Within detailed balance with unit sticking on optB88-vdW//rev-vdW-DF2, adsorbed NHNH on Ni(111) (remark: the same calculation in rev-vdW-DF2 missed its lab check on binding energies) is found to have a log10 of the thermal desorption rate constant k_des in s⁻¹ at 200 °C of -1.7, a log10 of the thermal desorption rate constant k_des in s⁻¹ at 300 °C of 1.6 and a log10 of the thermal desorption rate constant k_des in s⁻¹ at 400 °C of 3.9.
the surface reaction Si2H6(ad) → 2 SiH3(ad) on the Si-terminated (011) face of PtSi (lattice constants b < a < c) was studied in r2SCAN+rVV10//rev-vdW-DF2 (remark: the same calculation in rev-vdW-DF2 missed its lab check), where its activation energy from the adsorbed reactant equals 0.48 eV and its apparent activation barrier, referenced to the gas-phase reactant equals 0.11 eV.
Sn_Zn with added H near the a-Al2O3/a-InGaZn4O7 interface (6.8 Å into the a-InGaZn4O7 from interface 1) was studied in HISS (remark: one site in one model; not checked against measurements), where its dissociation energy for release of a free H atom, defect charge q = +2 in both initial and final states equals 1.71 eV, its energy required to remove the H atom to a free atom, with the Fermi level at the VBM of amorphous InGaZn4O7 equals 5.28 eV, its E_bind of H (isolated-atom reference, positive = stable against loss of the atom), EF at mid-gap of amorphous InGaZn4O7 equals 3.58 eV and its H binding energy with EF at the conduction band edge of a-InGaZn4O7 (free-atom reference, positive = bound) equals 2.87 eV.
The recoil ejection of O from the surface of monolayer of MoS2, then modified (S replaced by O: 0.7 per nm²) (O atom 0.54 Å below the topmost atom, with 3 O-Mo bonds to the surface, recoil along the outward surface normal, 1.40 nm² cell, 0 K) was studied in PBEsol on r2SCAN geometries (remark: not checked against measurements), where its frozen-geometry removal energy E_rem of neutral O equals 7.63 eV.
Within r2SCAN+rVV10, a Co atom (bonded to 3 C and N, and to Al of the surface) of intact adsorbed Co(CO)3(NO) on clean (110) surface of NiAl (adsorbed at an areal density of 1.08/nm²) is found to have a minimum bond distance r_min(Co–C) of 1.76 Å, a longest Co-C bond distance of 1.94 Å, a cobalt–nitrogen bond length of 1.87 Å, a distance from adsorbate Co to the bonded surface Al atom of 2.56 Å and a Δz above the uppermost heavy atom of the adsorbate-free surface of 2.0 Å.
Within HSE06 on r2SCAN geometries, an O atom (bonded to 2 In and 1 Zn; to 3 In and 1 Zn without the defect; 2.30 Å from the defect) at an O vacancy (charge +2; the missing O was bonded to 2 In and 2 Zn; nearest metals Zn at 2.0 Å, In at 2.4 Å, In at 2.4 Å, Zn at 3.0 Å and Ga at 3.4 Å) in amorphous In-Ga-Zn oxide (In:Ga:Zn = 1:1:2) (remark: such values missed their lab check; a learned potential made the glass; includes a lasting rearrangement of the glass) is found to have a ¹⁷O C_Q of 6.50 MHz.
The reaction [C4H9O3P]H* + Mo(NtBu)2(NMe2)2 → [C4H9O3P]Mo(NtBu)2(NMe2)* + HNMe2 (Mo(NtBu)2(NMe2)2 = bis(tert-butylimido)bis(dimethylamido)molybdenum) at a full inhibitor layer of butylphosphonic acid (bound by BuPO3H2 + OH* → PC4H10O3* + H2O; 3.4 per nm²) on amorphous SiO2 with 4.1 OH per nm² (1.45 nm² cell) was studied in rev-vdW-DF2//r2SCAN+rVV10 (remark: not checked against measurements; one patch of a glass that a learned potential made; the slab has a lower form), where its energy of the adsorbed products relative to the separated reactants equals -0.74 eV and its E(separated products) − E(separated reactants) equals -0.31 eV.
An O atom (bonded to 2 In and 1 Ga at 1.81 to 2.31 Å) in low-density a-InGaZnO4 (ρ = 4.75 g/cm³) (sample 6, generated by quenching, no defect introduced) was studied in r2SCAN with semicore states (remark: such values missed their lab check; a learned potential made the glass), where its ¹⁷O C_Q equals -4.35 MHz.
a free-standing (112) slab of tetragonal (P42/nmc) HfO2 with 8 cation layers (indices for (a, b, c) = (3.6, 3.6, 5.2) Å, 3 NH3(ads) per 36 Å² on each side) was studied in r2SCAN+rVV10 (remark: not checked against measurements; the film left that phase as it relaxed, and what it became depends on the search), where its cation interlayer distance d_1,2, counted from the surface and averaged over the two sides of the slab equals 1.484 Å, its cation interlayer distance d_2,3, counted from the surface and averaged over the two sides of the slab equals 2.095 Å, its cation interlayer distance d_3,4, counted from the surface and averaged over the two sides of the slab equals 1.550 Å and its cation interlayer distance d_4,5, counted from the surface and averaged over the two sides of the slab equals 2.065 Å.
Within harmonic transition-state theory on RPBE//rev-vdW-DF2, the reaction Ru(C6H6)(tmm)* → Ru(CH2C(CH)CH2)(C6H6)* + H* on Ru(0001) precovered with 12.6 O per nm² (1.59 nm² cell, tmm: trimethylenemethane) (remark: includes a transfer of charge that depends on the cell, and is probably overstated; the barrier may be too low, as DFT didn't follow the whole path) is found to have a log10 of the forward rate constant in s⁻¹ at 200 °C of -13.2, a log10 of the forward rate constant in s⁻¹ at 300 °C of -9.0 and a log10 of the forward rate constant in s⁻¹ at 400 °C of -6.0.
the gas-phase reaction Zr(SiH3)Cl3 → ZrCl3 + SiH3 was studied in a collision-limit estimate on PBE0-D3(BJ) (remark: not checked against measurements), where its upper bound on log10(k∞/s⁻¹) at 200 °C equals -7.0, its upper bound on log10(k∞/s⁻¹) at 300 °C equals -2.6 and its upper bound on log10(k∞/s⁻¹) at 400 °C equals 0.4.
Within r2SCAN meta-GGA, an O atom (bonded to 3 In and 1 Zn; 2.71 Å from the defect) at an O vacancy holding one H (charge +1; as H on metal; the missing O was bonded to 3 In and 1 Zn; nearest metals In at 2.0 Å, In at 2.3 Å, In at 2.5 Å, Zn at 2.6 Å and Zn at 2.6 Å) in a-In-Zn-O (cation ratio In:Zn = 1:1) (remark: not checked against measurements; a learned potential made the glass; without the cell's charged background, about 0.2 eV higher per unit of positive charge; with the core hole its sign may differ) is found to have an O 1s binding energy shift without final-state effects, relative to the O average in the defect-free film of 0.35 eV and an initial-state chemical shift of the O 1s XPS binding energy from the same atom's defect-free value of -0.24 eV.
In-site-doped In2O3 (Ia-3) with [Zr]/([Zr] + [In]) = 3.12% (9.5×10²⁰ cm⁻³) (ordered neutral dopants, site CN = 6 (O neighbors), undoped-host lattice (r2SCAN), site sym. 2, w/o SOC) was studied in LAK on r2SCAN geometries (remark: the same calculation in HSE06 missed its lab check; another form is close in energy, and other methods may prefer it), where its Fermi energy measured from the top of the valence band equals 3.147 eV, its increase in the optical gap ΔEg,opt equals 1.246 eV, its optical m* for n-type carriers equals 0.402 m_e and its bare plasma frequency ωp equals 1.81 eV.
the gas-phase reaction TaF5 + H2O → TaF4(OH) + HF was studied in ωB97M-V//PBE0-D3(BJ) (remark: not checked against measurements; the saddle lies below the separated products; the barrier from the reactants' complex may be much higher), where its enthalpy of activation at 298 K (one step, relative to separated reactants) equals 0.7 kJ/mol, its one-step Gibbs free energy barrier at 298 K and 1 bar relative to the separated reactants equals 43 kJ/mol, its one-step Gibbs free energy barrier at 500 K and 1 bar relative to the separated reactants equals 72 kJ/mol and its one-step Gibbs free energy barrier at 700 K and 1 bar relative to the separated reactants equals 101 kJ/mol.
An In atom (neighbours O at 2.05, 2.11, 2.13 and 2.19 Å; nearest metal Zn at 2.73 Å; 2.05 Å from the defect) at an O vacancy (charge +1; the missing O was bonded to 2 In and 2 Zn; nearest metals Zn at 2.0 Å, In at 2.0 Å, In at 2.1 Å, Zn at 2.2 Å and Zn at 3.1 Å) in amorphous In-Ga-Zn oxide (In:Ga:Zn = 5:1:6) was studied in HSE06 on r2SCAN geometries (remark: not checked against measurements; a learned potential made the glass; it may ionize in a larger cell; this method's Ga and In couplings were 30 to 70% too small in two measured radicals; the isotropic part lacks core polarization; this form is never the stable one in HSE06), where its A_iso(¹¹⁵In) equals 1511 MHz, its smallest-magnitude principal value of the ¹¹⁵In hyperfine tensor equals 1454 MHz, its principal ¹¹⁵In hyperfine coupling constant of intermediate magnitude equals 1461 MHz and its largest-magnitude principal value of the ¹¹⁵In hyperfine tensor equals 1618 MHz.
the NO adlayer on the N-terminated ε-TaN(10-11) surface (slab cell with a surface area of 1.12 nm²) was studied in RPBE//rev-vdW-DF2 (remark: not checked against measurements), where its mean energy of adsorption per adsorbed species at 0.9 nm⁻² (more negative = stronger binding, zero = unbound) equals -3.59 eV, its mean energy of adsorption per adsorbed species at 1.8 nm⁻² (more negative = stronger binding, zero = unbound) equals -3.60 eV, its mean energy of adsorption per adsorbed species at 2.7 nm⁻² (more negative = stronger binding, zero = unbound) equals -3.45 eV, its mean energy of adsorption per adsorbed species at 3.6 nm⁻² (more negative = stronger binding, zero = unbound) equals -3.33 eV and its mean energy of adsorption per adsorbed species at 4.5 nm⁻² (more negative = stronger binding, zero = unbound) equals -2.85 eV.
Within DFT (PBEsol), antipolar Pbca-Hf0.5Zr0.5O2 with 6.25% of the host cations replaced by germanium (Hf15Zr15Ge2O64 SQS supercell, one configuration, matched to the polar phase's (111) plane at +3% biaxial strain, own lowest-energy orientation) (remark: not checked against measurements) is found to have a shortest edge length of the pseudo-cubic unit cell of 5.069 Å, a median of the three pseudocubic lattice parameters of 5.100 Å and a maximum pseudocubic lattice parameter of 5.287 Å.
free-standing Janus MoSSe ML (2H) containing O at one Se site was studied in rev-vdW-DF2, where its equilibrium charge state at midgap equals 0.00 e.
2H-WS2 (P63/mmc) with P on 1.56% of the S sites (5.7×10²⁰ cm⁻³) (bulk layered crystal, periodic array of neutral dopants, at the undoped r2SCAN+rVV10 lattice, no spin-orbit coupling) was studied in HSE06 on r2SCAN+rVV10 geometries (remark: not checked against measurements), where its distance of the Fermi level below the top of the valence band when as many holes are added to the undoped host's rigid bands equals 0.382 eV and its density of states at the Fermi energy for a rigid-band model of the pristine host with equal hole density equals 2.5e+21 per eV per cm³.
Ni interstitial impurity inside a free-standing trigonal-prismatic (2H) MoTe2 monolayer was studied in HSE06 hybrid DFT (remark: such sites, shapes and spins missed their lab check), where its M_tot (spin only, q = -1) equals 1 μB, its nearest-neighbor Ni–Mo distance in charge state -1 equals 2.39 Å and its Bader charge on Ni (q = -1) equals -0.26 e.
Within r2SCAN meta-GGA, Cl bound to the Zr vacancy in NZr (space group Fm-3m) (Cl neighboring 6 N and 4 Zr, vacancy creation included, reference states: Cl2(g) for added Cl, elemental zirconium for removed Zr) (remark: not checked against measurements) is found to have a solution energy E_sol excluding zero-point energy of 5.45 eV and an E_sol (with ZPE) of 5.49 eV.
Within r2SCAN on HSE06 geometries, a pair made of carbon on the silicon site and carbon on the silicon site in beta-N4Si3 (space group P63/m) (charge +1, spin 1/2, about Cs symmetry, nucleus: N with 1 C at 1.46 Å and 1 Si at 1.79 Å, with the most spin) (remark: in a test radical the isotropic part was over 25% off the all-electron value) is found to have a ¹⁴N Fermi contact hyperfine constant of 58.7 MHz and a ¹⁴N anisotropic hyperfine constant b (A∥ = a + 2b) of 39.5 MHz.
Within optB88-vdW//rev-vdW-DF2, HfSi(111) surface (space group Pnma) (outer planes as cut: Hf/Si/Hf/Hf at depths of 0.0/0.1/0.4/0.7 Å, axes: 6.9 × 3.8 × 5.2 Å) (remark: not checked against measurements) is found to have a specific surface energy (at mid-range chemical potentials) of 2.25 J/m^2.
CH4 on the Al-terminated (110) surface of Al3Ta was studied in optB88-vdW//rev-vdW-DF2 (remark: the same calculation in rev-vdW-DF2 missed its lab check on binding energies), where its harmonic free energy of adsorption at 10 Pa and 200 °C equals 0.63 eV, its harmonic free energy of adsorption at 10 Pa and 300 °C equals 0.78 eV and its harmonic free energy of adsorption at 10 Pa and 400 °C equals 0.93 eV.
Mg and W co-doped wurtzite GaN (6.25% and 2.08% of cation sites, respectively) (no applied stress, one SQS realization with cell contents Ga44Mg3WN48) was studied in r2SCAN+rVV10 (remark: not checked against measurements), where its clamped static relative permittivity perpendicular to the c axis equals 9.94 and its κ33 (static, fixed strain) equals 11.23.
One N2 molecule in hydrogenated amorphous carbon (a-C:H, 36 at.% H, C96H54 cell) (most stable site in a single supercell, center 2.67 Å from the nearest unperturbed host atom, shortest guest–host distance d(N–H) = 2.53 Å) was studied in r2SCAN+rVV10 (remark: not checked against measurements; the glass is a bond-switching model; for the intact gas, which may also react with the glass), where its insertion energy (from the gas phase, negative when bound) equals -0.33 eV and its solution-energy zero-point correction ΔE_ZPE equals 0.03 eV.
Within ωB97M-V//ωB97X-D3(BJ), gaseous Ga(EtCp)Me2 (name: (ethylcyclopentadienyl)dimethylgallium) (remark: not checked against measurements) is found to have a VIE of 7.99 eV, an adiabatic ionization potential with rearrangement of the cation of 7.33 eV, an adiabatic electron affinity (AEA) of 0.12 eV and a first VDE of the corresponding monoanion of 1.18 eV.
The band of the symmetric Si-H stretch of SiH3 bonded to Ge (one mode per cell) at the reacting site after the step SiH3CH3(g) → SiH3* + CH3* (at the two atoms of one dimer (bare Ge and bare Ge)) on otherwise H-covered Si(001)-2×1 (2.4 nm² cell) was studied in DFT (PBEsol) (remark: the product may have lower forms), where its average bond length for the stretching mode equals 1.499 Å.
Within r2SCAN on r2SCAN+rVV10 geometries, a Ga atom (bonded to 3 Cl, and to Ir of the surface) of intact adsorbed GaCl3 on uncovered (111) face of iridium (adsorbed at an areal density of 0.98/nm²) (remark: at best metastable, as a reacted form is lower) is found to have a Bader charge on Ga in the ground state of 1.29 e, a Bader charge of Ga with the core hole (hole charge included) of 1.37 e and an extra electrons in the adsorbate's Bader volumes with the core hole relative to the ground state (overestimate of charge transfer) of 0.85.
Within r2SCAN with a full core hole, an O atom (neighbours In at 2.11 Å (which has 5 O), In at 2.23 Å (4 O), In at 2.25 Å (5 O), In at 2.34 Å (5 O); 2.09 Å from the defect) at an O vacancy (charge +2; the missing O was bonded to 4 In; nearest metals In at 2.1 Å, In at 2.3 Å, In at 2.7 Å, In at 2.9 Å and In at 3.2 Å) in amorphous In-Ga-Zn oxide (In:Ga:Zn = 10:1:1) (1 eV broadening, energy scale calibrated to ZnO's measured peak) (remark: not checked against measurements; a learned potential made the glass) is found to have an oxygen K-edge photoabsorption cross section at peak 1 of 3 of 1.20 Mb, an oxygen K-edge photoabsorption cross section at peak 2 of 3 of 0.59 Mb and an O K-edge NEXAFS cross section at the 3rd of 3 maxima of 0.65 Mb.
a dangling bond on a twofold-coordinated N atom (two Si neighbors) close to the SiO2/Si3N4 interface (4.9 Å into the amorphous Si3N4 from interface 1, total charge 0, reaction: N-H → bare N + H on a nearby anion) was studied in r2SCAN + transition-state theory with a kT/h prefactor (remark: one path at one site in one model; not checked against measurements), where its decadic logarithm of the forward rate constant in 1/s, corrected for zero-point energy, at 125 °C equals -11.8, its decadic logarithm of the forward rate constant in 1/s, corrected for zero-point energy, at 400 °C equals -1.5, its log10 of the reverse-reaction rate per second with zero-point vibrational energy correction, 125 °C equals 10.0 and its log10 of the reverse-reaction rate per second with zero-point vibrational energy correction, 400 °C equals 11.4.
the gas-phase reaction W(NtBu)2(OiPr)2 → W(NtBu)2(OH)(OiPr) + propene was studied in transition-state theory on PBE0-D3(BJ) (remark: not checked against measurements), where its lg(k∞/s⁻¹) at T = 200 °C equals -13.1, its lg(k∞/s⁻¹) at T = 300 °C equals -8.3 and its lg(k∞/s⁻¹) at T = 400 °C equals -5.0.